{"compound": "(0001) slab in vacuum with 6 cation layers cleaved from bulk wurtzite GaN (space group P6_3mc)", "system": "(2×2) surface cell, NH2⁻ on the positive face and H⁺ on the negative face, 2 of each added per 35 Å²", "method": "r²SCAN on r²SCAN+rVV10 geometries", "remark": "not checked against measurements; unsure, as the film's gap is nearly or fully closed in r2SCAN+rVV10; includes the effect of the field from its faces' net charge", "slab energy in excess of the bulk crystal and free NH3 at 0 K, divided by the total area of both surfaces [J/m2]": 1.233, "energy relative to bulk wurtzite (P63mc) and isolated NH3 at 0 K [meV per cation]": 225.4, "E_ads per charge pair put on the faces of the bare film by taking up NH3 (negative if favourable) [eV]": -4.524}
{"compound": "free-standing slab model of the (011) surface of polar orthorhombic Pmn2_1 HfO2 containing 5 cation layers", "system": "indexed on a 3.4 × 5.1 × 3.8 Å cell, with 2 × (O replaced by 2 F) on each face per 43 Å² cell, faces named by its polarization as cut", "method": "one-shot HSE06 on r²SCAN+rVV10 orbitals and geometries", "remark": "not checked against measurements; the film left that phase as it relaxed, and what it became depends on the search", "slab excess energy over the bulk crystal and isolated HF and H2O at 0 K, divided by the combined area of both faces [J/m2]": -0.456, "excess energy over the bulk monoclinic (P21/c) polymorph and free HF and H2O molecules at 0 K [meV per cation]": 12.7}
{"compound": "vacuum-separated Hf0.5Zr0.5O2 (011) slab containing 16 cation planes and constructed from the non-centrosymmetric orthorhombic structure (space group Pca2_1)", "system": "[001] polar axis, Hf and Zr on alternating atomic planes, pristine surfaces", "method": "r²SCAN on r²SCAN+rVV10 geometries", "remark": "not checked against measurements; unsure, as the film's gap is nearly or fully closed in r2SCAN+rVV10; includes the effect of the field from its faces' net charge; it may have no barrier to the lower form; only metastable", "surface excess energy per unit area relative to the parent crystal, averaged over both sides [J/m2]": 2.028, "energy with respect to the bulk monoclinic (P21/c) phase [meV per cation]": 351.2}
{"compound": "a free-standing (001) film of 6 cation layers cut from tetragonal (P42/nmc) ZrO2", "system": "indexed on a 3.6 × 3.6 × 5.2 Å cell, in-plane lattice relaxed, with areas as cut, bare", "method": "HSE06 on r²SCAN+rVV10 geometries", "remark": "not checked against measurements; the film left that phase as it relaxed, and what it became depends on the search", "surface excess energy per unit area relative to the parent crystal, averaged over both sides [J/m2]": 0.669, "energy with respect to the bulk monoclinic (P21/c) phase [meV per cation]": 275.1}
{"compound": "(0001) slab in vacuum with 6 cation layers cleaved from bulk wurtzite ZnO (space group P6_3mc)", "system": "2×2 supercell, 1 F⁻ adsorbed on the positive surface and as many H⁺ on the negative surface per 36 Å² cell", "method": "r²SCAN+rVV10", "remark": "not checked against measurements; unsure, as the film's gap is nearly or fully closed in r2SCAN+rVV10; includes the effect of the field from its faces' net charge", "slab energy in excess of the bulk crystal and free HF at 0 K, divided by the total area of both surfaces [J/m2]": 1.099, "energy relative to bulk wurtzite (P63mc) and isolated HF at 0 K [meV per cation]": 206.6}